* Ag₃AuCl₄ (P-43m): GFN1-xTB (tight binding) hole mass (harmonic mean over directions) 1.734 m_e, shear modulus (Hill average) 5.42 GPa, Young's modulus (Hill average) 15.60 GPa, elastic constant C11 47.62 GPa, elastic constant C12 40.91 GPa
* KLi6BiO6 (R-3m), +1% uniaxial strain along [1-100]: PBE (remark: doubtful) hole mass (harmonic mean over directions) 1.742 m_e
* LuTaO4 (Pmn21): PBE (remark: doubtful) hole mass (harmonic mean over directions) 4.469 m_e
* GeSiO4 (Cc), +1.6% biaxial strain in the (001) plane: PBEsol (remark: doubtful) hole mass (harmonic mean over directions) 3.491 m_e
* SbSBr (Pnma), +2% biaxial strain in the (010) plane: PBE+D3 hole mass (harmonic mean over directions) 0.794 m_e
* ZrTiO₄ (Pc), ε_biax = -3.6% in the (010) plane: LDA hole mass (harmonic mean over directions) 1.520 m_e, energy relative to the unstrained cell 24.57 meV/atom
* Sn₃SiO₈ (R-3), ε_biax = +0.8% in the (0001) plane: vdW-DF2 hole mass (harmonic mean over directions) 2.429 m_e
* Au₂BiAsO₈ (C2): PBE hole mass (harmonic mean over directions) 4.259 m_e
* wurtzite MgTe, ε_biax = +1.5% in the (0001) plane: PBE+D3(BJ) hole mass (harmonic mean over directions) 0.404 m_e, energy relative to the unstrained cell 2.590 meV/atom, mean in-plane stress, positive in tension 0.867 GPa
* CdHgCa₂S₄ (P3m1): revPBE hole mass (harmonic mean over directions) 0.394 m_e
* HfTiO4 (C2/m), +3% uniaxial strain along [010]: PBE (remark: doubtful) hole mass (harmonic mean over directions) 1.901 m_e
* InGa3P2As2 (Pmm2), -0.5% biaxial strain in the (001) plane: BLYP hole mass (harmonic mean over directions) 0.122 m_e
* Cd₄Se₃Te (Cm), +1.12% shear, axes [010] and [100]: PBEsol (remark: doubtful: the gap is so narrow that the bands may be inverted) hole mass (harmonic mean over directions) 0.105 m_e
* Al₃PAs₂ (P3m1): PBE+D3(BJ) hole mass (harmonic mean over directions) 0.278 m_e, shear modulus (Hill average) 42.40 GPa, Young's modulus (Hill average) 107.7 GPa, elastic constant C11 143.2 GPa, elastic constant C12 50.06 GPa
* SiO₂ (Fddd), +1% strain along [100], no Poisson relaxation: PBEsol hole mass (harmonic mean over directions) 2.268 m_e, energy relative to the unstrained cell 0.628 meV/atom, uniaxial stress, positive in tension 1.850 GPa
* YScTa2O8 (P2), -1.6% biaxial strain in the (001) plane: AM05 hole mass (harmonic mean over directions) 2.173 m_e, energy relative to the unstrained cell 4.684 meV/atom, mean in-plane stress, positive in tension -3.960 GPa
* ZnO (R-3m): r²SCAN+rVV10 (remark: doubtful) hole mass (harmonic mean over directions) 0.777 m_e [experiment: ZnO (P63mc): hole mass = 0.59 m_e (overall value)]
* Li2RhInO4 (P-3m1): AM05 (remark: doubtful) hole mass (harmonic mean over directions) 7.168 m_e
* CdAl₄O₇ (C2/c): rSCAN (remark: doubtful) hole mass (harmonic mean over directions) 1.654 m_e
* SrLa₂SnO₆ (P2₁/c), P = 1.5 GPa: PBEsol (remark: doubtful) hole mass (harmonic mean over directions) 1.762 m_e
* 27R-SiC (R3m), ε_biax = -0.5% in the (0001) plane: PBEsol hole mass (harmonic mean over directions) 0.723 m_e, energy relative to the unstrained cell 1.000 meV/atom, mean in-plane stress, positive in tension -3.050 GPa [experiment: unstrained SiC (alpha, wurtzite, P63mc): hole mass = 1 m_e (300 K)]
* MgWO₄ (Cmcm): PBEsol+U hole mass (harmonic mean over directions) 1.458 m_e
* HfTi₃O₈ (Cm), (010) in-plane biaxial strain of +2.4%, no out-of-plane cell relaxation: GFN1-xTB (tight binding) (remark: doubtful) hole mass (harmonic mean over directions) 3.332 m_e
* Sb₂Te₃ (Pnma): r²SCAN+D3(BJ) hole mass (harmonic mean over directions) 1.511 m_e [experiment: Sb2Te3 (R-3m): hole mass = 0.34 m_e (lower valence band, pocket principal axis m2)]
* In₃GaS₄ (P3m1): revPBE+D3(BJ) hole mass (harmonic mean over directions) 0.315 m_e
* InAl₃O₆ (Cm), ε_biax = -0.75% in the (100) plane: WC hole mass (harmonic mean over directions) 2.946 m_e
* Al₅B₂P₇ (Imm2), ε_biax = -1.5% in the (001) plane: PBEsol hole mass (harmonic mean over directions) 0.415 m_e, energy relative to the unstrained cell 4.303 meV/atom, mean in-plane stress, positive in tension -2.626 GPa
* Ca₃Mn₂O₇ (Cmcm), ε_biax = -1.2% in the (001) plane: LDA (remark: doubtful: the gap is so narrow that the bands may be inverted) hole mass (harmonic mean over directions) 2.132 m_e
* WMoS₃Se (P3m1), (0001) in-plane biaxial strain of +2.4%, no out-of-plane cell relaxation: GFN1-xTB (tight binding) (remark: doubtful: it relaxed to a cell whose proportions differ from the given one's by over 8%) hole mass (harmonic mean over directions) 0.617 m_e, energy relative to the unstrained cell 12.67 meV/atom, mean in-plane stress, positive in tension 4.564 GPa
* Sn₃N₄ (P31c): LDA (remark: doubtful: the gap is so narrow that the bands may be inverted) hole mass (harmonic mean over directions) 1.476 m_e
* GeO2 (Pccn), +4.5% biaxial strain in the (001) plane: r2SCAN (remark: doubtful) hole mass (harmonic mean over directions) 2.577 m_e, energy relative to the unstrained cell 27.84 meV/atom
* Mg₃ZnF₈ (Pmmm): LDA (remark: doubtful) hole mass (harmonic mean over directions) 2.104 m_e